Simulation summary

AgBa<sub>2</sub>LiAs<sub>2</sub> (P-6m2, #187), lattice fixed to that of LiBa<sub>2</sub>AgP<sub>2</sub>; PBE0-1/3; theoretical band-gap energy 2.0 eV
Au<sub>3</sub>Nb<sub>4</sub> (P6/mmm, #191), lattice fixed to that of Nb<sub>4</sub>Cu<sub>3</sub>; HSE06 (remark: without LO-TO splitting); highest optical phonon frequency at Γ 364 cm-1
YScAlN3 (P3m1), +1.6% uniaxial strain along [1-100]; LC-ωPBE; theoretical band-gap energy 6.2 eV
PtCd (P4/mmm, #123); MS-PBEl; mean density of states in a window of roughly ±0.4 eV centred on E<sub>F</sub> 0.277 states/eV per atom
Ga<sub>2</sub>B<sub>3</sub>P<sub>5</sub> (Imm2, #44); PET-OMAD-S (machine-learned potential); Hill shear modulus 84.87 GPa; VRH-averaged elastic modulus E 206.3 GPa; ν<sub>VRH</sub> 0.215; empirically estimated Vickers hardness 12.82 GPa; polycrystalline longitudinal elastic wave velocity v<sub>l</sub> 7.893 km/s; polycrystalline shear wave velocity 4.754 km/s
ZnNbSc<sub>2</sub> (P4/mmm, #123); r2SCAN+rVV10; heat of formation -0.1 eV atom⁻¹
Zn<sub>2</sub>HgS<sub>2</sub>Se (Cm, #8); r²SCAN; cell volume per atom 23 Å³ per atom
MgTiCuPt (I-4m2), on the lattice of MgTiIrPt; PBEsol; ρ<sub>0λ</sub> within the basal plane 11.37 10⁻¹⁶ Ω m²; (ρλ)_c 16.02 10⁻¹⁶ Ω m²
NiAs-type TiAs, at a pressure of 4 GPa; r²SCAN; unit-cell edge length a 3.627 angstrom; lattice constant c 6.002 angstrom; volumetric mass density 5.963 g/cc; mean distance to the closest neighbouring atom 2.576 angstrom; shortest center-to-vertex distance in the As coordination polyhedron 2.576 angstrom; maximum distance from As to its first-shell neighbors 2.576 angstrom [observed: TiAs (β, NiAs type, P63/mmc) at ambient pressure: a = 3.64, c = 6.15 Å]
Zn<sub>6</sub>TiMg (P4/mmm, #123); PET-OMat-S (machine-learned potential); Hill shear modulus 32.51 GPa; VRH-averaged elastic modulus E 85.23 GPa; stiffness matrix element C11 125.2 GPa; stiffness matrix element C12 34.75 GPa; stiffness matrix element C13 67.81 GPa; stiffness matrix element C33 85.41 GPa
CuSn2Sb (R-3m); HSE06 (remark: doubtful: it includes the strain energy of another functional's geometry); heat of formation 0.2 eV atom⁻¹
Al<sub>2</sub>ScRhS<sub>6</sub> (R-3, #148); WC; heat of formation -1.1 eV atom⁻¹
PtLaSiN (P4/nmm, #129); PET-OMat-S (machine-learned potential); lowest optical-branch frequency at the BZ center (negative for an imaginary mode) 58.20 cm-1
CsKH2S2 (Pm), +1% biaxial strain in the (100) plane; r²SCAN; theoretical band-gap energy 3.5 eV
CuSrGe (P6<sub>3</sub>/mmc, #194), biaxially strained by +1.6% in the (11-20) plane; r²SCAN; unit-cell edge length a 4.203 angstrom; lattice constant c 9.490 angstrom; volumetric mass density 5.193 g/cc; mean distance to the closest neighbouring atom 2.724 angstrom; shortest center-to-vertex distance in the Ge coordination polyhedron 2.404 angstrom; maximum distance from Ge to its first-shell neighbors 2.421 angstrom
SnAgLi<sub>2</sub> (F-43m, #216); PET-MAD-S 1.6 (machine-learned potential); lowest optical-branch frequency at the BZ center (negative for an imaginary mode) 124.0 cm-1
GaInSeTe (P3m1, #156), biaxially strained by -1.5% in the (0001) plane; rVV10; lowest optical-branch frequency at the BZ center (negative for an imaginary mode) 15.75 cm-1
Sr4GeTe5 (I4/mmm); r²SCAN; lowest optical-branch frequency at the BZ center (negative for an imaginary mode) -137.7 cm-1; average ε<sub>∞</sub> 9.534; long-wavelength refractive index n<sub>∞</sub> averaged over polarisation directions 3.088
Al4TiSnO10 (Amm2); PBEsol (remark: without LO-TO splitting); highest optical phonon frequency at Γ 857 cm-1
MgCd3S2Se2 (R3m), at 4.5 GPa; PBEsol (remark: doubtful); average ε<sub>∞</sub> 6.332; long-wavelength refractive index n<sub>∞</sub> averaged over polarisation directions 2.516
Hf2Pt2ZnHg (C2/m), +1.6% biaxial strain in the (001) plane; SevenNet-l3i5 (machine-learned potential); strain energy per atom 4.409 meV atom⁻¹; avg. in-plane stress (+ = tension) 2.452 GPa
Pd<sub>8</sub>Nb<sub>3</sub>Ti (Immm, #71); WC (remark: doubtful: it includes the strain energy of another functional's geometry); alloy formation enthalpy from the I4/mmm parent compounds NbPd<sub>2</sub> and TiPd<sub>2</sub> -7.129 meV atom⁻¹
Ni<sub>5</sub>Si (Cmmm, #65); r²SCAN; cell volume per atom 10 Å³ per atom
In<sub>3</sub>CuLa<sub>4</sub> (Pmm2, #25); r²SCAN; unit-cell edge length a 4.596 angstrom; lattice parameter b 4.796 angstrom; lattice constant c 11.28 angstrom; volumetric mass density 6.439 g/cc; mean distance to the closest neighbouring atom 2.992 angstrom; shortest center-to-vertex distance in the La coordination polyhedron 3.027 angstrom
Co<sub>3</sub>Ag<sub>2</sub>Ir (P2/m, #10); r²SCAN; cell volume per atom 14 Å³ per atom
Zn<sub>4</sub>SSe<sub>2</sub>Te (R3m, #160); AM05; directionally averaged hole effective mass (harmonic mean) 0.243 m0
WO3 (P21/c), +3.6% shear strain between [001] and [010]; PBEsol; strain energy per atom 2.110 meV atom⁻¹; shear stress component 1.398 GPa
Zr<sub>2</sub>YN<sub>3</sub> (I4/mmm, #139), biaxially strained by +0.5% in the (001) plane; SevenNet-0 (machine-learned potential); strain energy per atom 0.951 meV atom⁻¹; avg. in-plane stress (+ = tension) 2.326 GPa
ScCu<sub>3</sub>S<sub>4</sub> (Cmmm, #65); PBEsol (remark: without LO-TO splitting); highest optical phonon frequency at Γ 339 cm-1
Zn2Cu2LaMg (P-3m1), with the lattice vectors of MgLaAu2Zn2; HSE06; mean density of states in a window of roughly ±0.2 eV centred on E<sub>F</sub> 0.573 states/eV per atom
In<sub>2</sub>La<sub>6</sub>NO (Fm-3m, #225); PET-OMAD-S (machine-learned potential); compression modulus 65 GPa
SnCSi6 (Cm); PBEsol; theoretical band-gap energy 0.0 eV